{"formula": "MgPdCuGe", "sg": "F-43m, cubic", "xc": "DFT-LDA", "remark": "without LO-TO splitting", "highest zone-center phonon frequency [cm-1]": 286}
{"formula": "MoP2", "sg": "C2/m, monoclinic", "xc": "PET-OMAD-S (machine-learned potential)", "remark": "without LO-TO splitting", "highest zone-center phonon frequency [cm-1]": 455}
{"formula": "Zr2SiPTe2", "sg": "P-4m2", "xc": "rVV10", "remark": "without LO-TO splitting", "highest zone-center phonon frequency [cm-1]": 354}
{"formula": "TiAu3", "sg": "P4/mmm, tetragonal", "xc": "DFT (PBEsol)", "remark": "without LO-TO splitting", "highest zone-center phonon frequency [cm-1]": 248}
{"formula": "Cs2TeCl2Br4", "sg": "I4/mmm", "xc": "r2SCAN meta-GGA", "remark": "without LO-TO splitting", "highest zone-center phonon frequency [cm-1]": 251}
{"formula": "Cu2SnSb", "sg": "R-3m", "xc": "DFT (PBEsol)", "remark": "without LO-TO splitting", "highest zone-center phonon frequency [cm-1]": 164}
{"formula": "Zn2Hg4Se5Te", "sg": "P3m1, trigonal", "case": "+3% (10-10) biaxial strain", "xc": "SOGGA", "remark": "without LO-TO splitting", "highest zone-center phonon frequency [cm-1]": 208}
{"formula": "MgHg3SeTe3", "sg": "R3m, rhombohedral", "case": "-0.8% (0001) biaxial strain", "xc": "r2SCAN meta-GGA", "remark": "without LO-TO splitting", "highest zone-center phonon frequency [cm-1]": 259}